[HSE06] SnGeN2 (P6_3/mmc) (remark: without LO-TO splitting): highest phonon wavenumber at q = 0 (without LO–TO splitting) = 784 cm-1
[HSE06] Ir7Cd (Fm-3m) (remark: without LO-TO splitting): highest phonon wavenumber at q = 0 (without LO–TO splitting) = 241 cm-1
[r2SCAN+D3(BJ)-ATM] Al4SiC4 (P6_3mc), +1.5% uniaxial strain along [11-20] (remark: without LO-TO splitting): highest phonon wavenumber at q = 0 (without LO–TO splitting) = 923 cm-1
[PET-OMAD-S (machine-learned potential)] CsNa2Bi (Pmmn), at 3 GPa (remark: doubtful: the result may have an error that comes from the set-up or the analysis; without LO-TO splitting): highest phonon wavenumber at q = 0 (without LO–TO splitting) = 172 cm-1